Calculated properties

monoclinic BaWO$_{4}$ [C2/c, No. 15], Pt atom occupying a W lattice site ($\mathrm{Pt_{W}}$), 1 in 4; DFT (PBEsol); substitutional energy 10.5 eV
tetragonal GeSiO$_{4}$ [P$\bar{4}$2$_{1}$m, No. 113], (001) slab, 11.2 Å film; r2SCAN meta-GGA; mean nearest-neighbour (NN) spacing 1.791 Å; height difference between the highest and lowest nuclei in the film 9.900 Å; shortest interatomic contact 1.740 Å
rhombohedral NiCuAl$_{3}$ [R3m, No. 160], (11$\bar{2}$0) slab, 4.2 Å film; r2SCAN meta-GGA; computed energy band gap 0.0 eV
orthorhombic Y$_{5}$Co$_{2}$Si [Fmmm, No. 69], La atom occupying an Y lattice site ($\mathrm{La_{Y}}$) (5-fold site), 1 in 20; DFT (PBEsol); DOS within ~0.4 eV of E$_{F}$ 0.999 states/eV per atom